Calculated properties

hydroxylated (001) face of anatase-phase TiO2 bearing 4.7 terminal OH groups per square nanometer, surface O atom (bonded to H and Ti, and to Hf of the adsorbate; 0.3 Å above the adsorbate-free surface's top heavy atom) beside intact adsorbed HfF4, coverage 0.78 × 10¹⁴ cm⁻² | r2SCAN on r2SCAN+rVV10 geometries (remark: the real surface's full reconstruction is left out) | Bader charge on O in the ground state -1.25 e | final-state partial charge on O from Bader analysis, including the charge of the core hole -0.95 e
bare hexagonal La2O3(0001), etch step HF(g) → F (on 1 La) + H (on 1 O) (HF splitting its H-F bond, starting over La and O), 1.20 nm² cell | r2SCAN+rVV10 | highest occupied level of the slab relative to the vacuum level before reaction -5.80 eV | vacuum-referenced lowest unoccupied eigenvalue of the slab prior to the step -1.34 eV | change in outward dipole moment per cell from the initial surface to the adsorbed products -0.36 e Å
SiHCl2 adsorbed on the silicon-terminated (112) face of tetragonal WSi2 already covered with 14.5 fluorine atoms per square nanometer, surface cell area 1.24 nm² | rev-vdW-DF2 (remark: this method missed its lab check on clean surfaces; the surface itself rearranges; the layer rearranges into a higher form than its reference, and a lower one may exist; an adsorbed state may be short-lived; the layer has a lower arrangement that the search missed; may include a further rebuilding of the surface) | coverage-induced change in adsorption energy from the clean surface (positive if weaker) 0.89 eV
HfSi2 (space group Cmcm), free-standing 0.47 nm diameter [100] nanowire, 4 atoms per repeat, as HfSi3, 300 K, current along the wire | PBEsol on rescaled r2SCAN geometries (remark: not checked against measurements) | ballistic conductance Gb with EF shifted by -0.2 eV 3.83 G₀ | ballistic conductance Gb with EF shifted by -0.1 eV 2.92 G₀ | ballistic conductance Gb with EF shifted by +0.1 eV 2.06 G₀ | ballistic conductance Gb with EF shifted by +0.2 eV 2.42 G₀
bilayer of BiTeI (Te-Bi-I from the bottom) in AbC AcB stacking, stacking listed bottom to top, anions in uppercase | HSE06-D3(BJ) on r2SCAN+rVV10 geometries (remark: not checked against measurements) | potential step ΔV (upper minus lower vacuum) -896.0 mV
gaseous 4-NCC6H4NH2, name: 4-aminobenzonitrile | binary-encounter-Bethe (BEB) theory on G0W0 levels//ωB97X-D3(BJ) (remark: not checked against measurements) | total electron ionization cross section at 10 eV 0.285 Å² | total electron ionization cross section at 12 eV 0.972 Å² | total electron ionization cross section at 15 eV 2.79 Å² | total electron ionization cross section at 20 eV 6.65 Å² | total electron ionization cross section at 30 eV 12.6 Å² | total electron ionization cross section at 50 eV 17.7 Å²
Al(111) surface, no adsorbates or surface termination groups, reaction Et* + H* → C2H6 (ligand's removal by adsorbed hydrogen; following C2H6 → Et* + H*), 1.10 nm² surface cell | RPBE//r2SCAN+rVV10 (remark: not checked against measurements) | forward activation energy 0.86 eV | activation energy of the reverse reaction starting from the adsorbed products 2.02 eV
thermal ALD of Rh on Rh(100) from Rh(EtCp)(chd), then O2, then H2, doses: 10 Pa for 2 s then 100 Pa for 10 s then 100 Pa for 10 s, with 5 s purges, chd: 1,3-cyclohexadiene | a mean-field microkinetic model on r2SCAN+rVV10//rev-vdW-DF2 (worse than guessing on published processes) (remark: this model missed its lab check; the model has no sink for the precursor's carbon, so any that stays limits growth; no sign that the precursor is stable; saturation is unsure, as dense layers rebuild the surface) | atomic layer deposition window, upper temperature (scanned 50–400 °C) 400 °C
reaction CH3CH(CH3)OH* → CH3C(CH3)OH* + H* on Ru(0001) precovered with 1.3 hfac per nm², 1.59 nm² cell, hfac: hexafluoroacetylacetonate | r2SCAN+rVV10//rev-vdW-DF2 (remark: the same calculation in rev-vdW-DF2 missed its lab check on clean surfaces' barriers; the clean surface's cell may differ in width) | ΔETS relative to the clean surface (gas-phase reference for both) -0.38 eV
Pd substituting for one Cu atom in the first layer of the Cu(111) surface | r2SCAN+rVV10 on rescaled rev-vdW-DF2 geometries (remark: the same calculation in rev-vdW-DF2 missed its lab check on pure metals) | substitution energy of Pd for Cu relative to bulk Pd and bulk Cu -0.55 eV | E_segr from a like site at 4.1 Å depth to this site (negative if exothermic) -0.13 eV
hydroxylated wurtzite ZnO(0001), with 5.6 bridging OH per nm², O atom (in C5H14NOSn; bonded to H and Sn, and to Zn of the surface; donating an H bond to O) of the adsorbed product of the step O-Sn(iPr)(NMe2)2* + H2O → O-Sn(iPr)(NMe2)(OH)* + HNMe2 (earlier: Sn(iPr)(NMe2)3 binds at O-H and loses NMe2 as HNMe2), coverage 0.92 per nm² | HSE06 ΔSCF on r2SCAN+rVV10 geometries (remark: its lab check passed, but had no case like this; the slab has an unscreened polarization field; the slab's own field lowers the top's lines by roughly 0.2 eV against the substrate's; the product may have lower forms) | O 1s core-level binding energy (CLBE, from the surface's pre-adsorption vacuum level, aligned to one measured peak) 534.40 eV | O 1s binding energy shift relative to the substrate peak 1.29 eV
O vacancy near the amorphous SiO2/β-Ga2O3(-201) interface, 0.9 Å into the β-Ga2O3 from interface 2, at a site bonded to 3 Ga, Fermi level at the VBM of β-Ga2O3, against O2 molecules | r2SCAN (remark: one site in one model; not converged with the cell's size; not checked against measurements) | defect formation energy in charge state +2 1.35 eV